DFT results

When the reaction Hf(NMe2)4 → HfC8H24N4(H)* (in which the surface's O-H bond parts, with what it took from the surface in brackets; Hf(NMe2)4 = tetrakis(dimethylamido)hafnium) at a full inhibitor layer of dichlorodimethylsilane (bound by SiMe2Cl2 + H* → SiC2H6Cl* + HCl; 3.3 per nm²) on amorphous HfO2 film surface with an areal OH density of 6.7/nm² (1.19 nm² cell) is calculated with ωB97M-V//r²SCAN+rVV10 (remark: not checked against measurements; one patch of a glass that a learned potential made), the E_TS relative to the separated reactants is 0.03 eV, the activation barrier relative to the adsorbed state is 0.96 eV and the reaction energy from the separated reactants to the adsorbed products is -0.57 eV.